DFT results

| crystal | system | theory | highest occupied level of the slab (relative to vacuum) [eV] | lowest unoccupied level of the slab (relative to vacuum) [eV] |
|---|---|---|---|---|
| hydroxylated (0001) surface of α-quartz SiO$_2$, initially with 9.7 geminal silanol groups nm⁻², after adsorbing 5.6 HCl nm⁻² | 1.44 nm² supercell | r2SCAN+rVV10 | -7.83 | -2.32 |